Compound, Symmetry, Case, Functional, Electron affinity [eV]
(010) ordered CuTe₀.₅Se₁.₅ surface, "Cc, No. 9", 17.1 Å thin film, WC, 4.59
magnesium cadmium selenide (MgCd₂Se₃), "P3̄m1, No. 164", "(112̄0) surface, 7.9 Å thin film", MS2, 4.54